{"compound": "GeSSe", "space_group": "P2", "method": "rev-vdW-DF2", "remark": "doubtful: it relaxed to a cell whose proportions differ from the given one's by over 8%", "lowest optical phonon at the zone centre (negative if imaginary) [cm⁻¹]": 68.08}
{"compound": "ScTe4Y", "space_group": "C2/m", "method": "PET-OMAD-S (machine-learned potential)", "transverse speed of sound in a polycrystal [km/s]": 1.990, "elastic Debye temperature [K]": 218.4}
{"compound": "F6K2Li", "space_group": "P-62m", "method": "PBEsol", "formation energy [eV/atom]": -1.62}
{"compound": "CN6O", "space_group": "Pnma", "system": "at 4 GPa", "method": "r2SCAN+D3(BJ)", "onset of strong absorption (10 per μm) [eV]": 3.837, "reflectance at 589 nm [%]": 13.32, "refractive index at 589 nm": 2.150, "extinction coefficient at 589 nm": 0.000, "refractive index at 193 nm": 2.006, "extinction coefficient at 193 nm": 0.592}